Computed values

Formula & Space group & System & Functional & Remark & Surface formation energy [J/m²] \\
\hline
HfTiN2 & P4/mmm & (110) surface, 8.8 Å film & DFT-PBE & doubtful: it includes the strain energy of another functional's geometry & 1.4 \\
(100)-oriented C16 Al$_{2}$Cu surface & - & d$_{slab}$ = 12.0 Å & DFT-PBEsol & - & 1.6 \\